DFT results

| Crystal | Symmetry | Functional | Compression modulus [GPa] |
|---|---|---|---|
| ordered Ba$_{0.25}$Sr$_{0.75}$ | Fm$\bar{3}$m, No. 225 | GGA-PBE | 11 |
| ordered Sn$_{0.25}$Ge$_{0.75}$S$_{1.5}$Se$_{0.5}$ | R$\bar{3}$m, No. 166 | PET-OMAD-S (machine-learned potential) | 48 |
| Hg2TeS | P-4m2 | DFT-LDA | 54 |
| GaAl3B2AsP5 | Cm | PET-OMat-S (machine-learned potential) | 94 |